Compound & Space group & Case & Method & Remark & Result & experimental value \\
\hline
Mo2CrMn3 & R-3m & - & r2SCAN meta-GGA & - & calculated bandgap energy 0.0 eV & - \\
SiC & P3m1 & +2% biaxial strain in the (11-20) plane & GFN1-xTB (tight binding) & - & directionally averaged hole effective mass (harmonic mean) 0.926 mₑ; elastic strain energy 12.62 meV per atom; mean biaxial stress (tension positive) 8.717 GPa & unstrained SiC (phase not stated): hole mass 1 m_e \\
La$_{2}$SiO$_{5}$ & C2/c & (001) plane strained biaxially by -3% & HSE12s & doubtful & directionally averaged hole effective mass (harmonic mean) 2.569 mₑ & - \\
Sr$_{2}$YBiO$_{2}$Te$_{3}$ & Cm & - & DFT (PBEsol) & - & volume 27 Å³ per atom & - \\
MnAu$_{3}$Al & P2$_{1}$/m & - & r2SCAN meta-GGA & - & E$_{f}$ -0.3 eV/atom & - \\
MnP-type PdSi & Pnma & - & HSE06 hybrid DFT & - & electronic density of states near the Fermi level (within about 0.2 eV) 0.239 states/eV per atom; Voigt–Reuss–Hill shear modulus 60.08 GPa; Young's modulus (Voigt–Reuss–Hill average) 160.9 GPa; polycrystalline Poisson's ratio ν (Hill average) 0.339; longitudinal sound speed in the polycrystalline material 5.684 km s⁻¹; transverse sound velocity v$_{t}$ of the polycrystalline aggregate 2.804 km s⁻¹ & - \\
TaPtSe$_{4}$ & P$\bar{3}$m1 & P$\bar{3}$m1 ordered phase, 50% dissimilar pairs & MS-B86bl & doubtful: the cell's symmetry or starting geometry may have kept it from a lower structure & electronic density of states near the Fermi level (within about 0.4 eV) 0.434 states/eV per atom & - \\
CdZrO$_{3}$ & Pnma & under 5 GPa & r2SCAN meta-GGA & - & calculated bandgap energy 3.3 eV & - \\